Simulation summary

When In<sub>3</sub>S<sub>4</sub> (#215) is calculated with DFT (PBEsol), the transverse speed of sound in a polycrystal is 0.787 km/s and the elastic Debye temperature is 89.08 K.
We ran DFT (PBEsol) on NaO<sub>2</sub>I (#15) and found that its transverse speed of sound in a polycrystal is 1.705 km/s and its elastic Debye temperature is 224.6 K.
We ran DFT (PBEsol) on TaIr<sub>3</sub> (#139) and found that its transverse speed of sound in a polycrystal is 3.155 km/s and its elastic Debye temperature is 425.7 K.
We ran DFT (PBEsol) on USiS (#129) and found that its transverse speed of sound in a polycrystal is 3.009 km/s and its elastic Debye temperature is 377.9 K.